Calculated properties

At the r2SCAN with HSE06 band edges level, F substituting for O in CuAuGa2O4 in P-6m2 (site 2h at 1/3 2/3 0.32, in the growth that favours it most) (remark: further charges may be stable) shows a midgap formation energy of 1.62 eV.

According to r2SCAN+rVV10 with HSE06 band edges, a Te vacancy in Ag2HgSnTe3S in Cm (site 2a at 0.64 0 0.19, in the growth that favours it most) (remark: further charges may be stable) has a charge-state 0 formation energy (E_F at the VB maximum) of 1.32 eV.